| formula | symmetry | method | remark | result |
|---|---|---|---|---|
| Hf3S3Se2Te | R3 | optB88-vdW | - | hole mass (harmonic mean over directions) 0.284 m_e |
| Sr2PtSe | P4/mmm | PBEsol | doubtful | hole mass (harmonic mean over directions) 0.297 m_e |
| BaPdO3 | C2/m | PBEsol | doubtful | hole mass (harmonic mean over directions) 2.256 m_e |
| Na4BrCl3 | Amm2 | r2SCAN | doubtful | hole mass (harmonic mean over directions) 2.625 m_e |
| Lu2TaNbO8 | I-4 | LDA | - | hole mass (harmonic mean over directions) 1.942 m_e |
| SnB2TiO6 | R-3 | r2SCAN+rVV10 | - | hole mass (harmonic mean over directions) 1.077 m_e |
| Na2RbPS4 | I-42m | LDA | - | hole mass (harmonic mean over directions) 1.652 m_e |
| In4P3As | P3m1 | PBEsol+D3 | - | hole mass (harmonic mean over directions) 0.116 m_e; shear modulus (Hill average) 29.75 GPa; Young's modulus (Hill average) 77.72 GPa; elastic constant C11 109.4 GPa; elastic constant C12 49.91 GPa |
| K2TlAsCl6 | R3 | rSCAN | - | hole mass (harmonic mean over directions) 0.410 m_e |
| Sn3PbO6 | R3 | r2SCAN | - | hole mass (harmonic mean over directions) 0.757 m_e; shear modulus (Hill average) 15.89 GPa; Young's modulus (Hill average) 39.78 GPa; highest zone-centre vibration of the computed cell 614.2 cm⁻¹; Poisson's ratio (Hill average) 0.252 |
| YTeH | P63/mmc | PBEsol | - | hole mass (harmonic mean over directions) 0.211 m_e; shear modulus (Hill average) 59.33 GPa; Young's modulus (Hill average) 140.9 GPa; elastic constant C11 146.6 GPa; elastic constant C12 37.38 GPa |
| MgGa2Se4 | P-42m | r2SCAN | doubtful | hole mass (harmonic mean over directions) 0.847 m_e |
| Ag2SiS2Te | Imm2 | LDA | - | hole mass (harmonic mean over directions) 0.231 m_e |
| NaGaSnO4 | I-4 | PBEsol | - | hole mass (harmonic mean over directions) 1.184 m_e; shear modulus (Hill average) 18.01 GPa; Young's modulus (Hill average) 46.91 GPa; elastic constant C11 78.50 GPa; elastic constant C12 31.87 GPa |
| TlLiCd3O4 | Cm | r2SCAN | doubtful | hole mass (harmonic mean over directions) 1.097 m_e |
| MnHfF6 | R-3 | r2SCAN+rVV10 | doubtful: it relaxed to a cell whose proportions differ from the given one's by over 8% | hole mass (harmonic mean over directions) 2.820 m_e; largest spin moment on one atom 4.434 μB |